Computed values

Crystal & Space group & Case & Method & Remark & Smallest-magnitude principal value of the ⁹¹Zr hyperfine tensor [MHz] & Intermediate-magnitude principal value of the ⁹¹Zr hyperfine tensor [MHz] & A(⁹¹Zr) principal value (largest in magnitude) [MHz] \\
\hline
monoclinic ZrO2 & P21/c & Cl on O's site, charge 0, spin 1/2, on the O site with 3 Zr at a mean 2.09 Å, about C1 symmetry, nucleus: Zr with 7 O at 2.06 to 2.30 Å, 5.58 Å from the atom with the most spin & HSE06 & hardly checked against measurements for such a metal; much of the isotropic part may be the PAW potential's error; the isotropic part is numerically unsure by about 3 MHz; the orbital term is left out, and may be large; the isotropic part lacks core polarization & -4.49 & -5.24 & -5.57 \\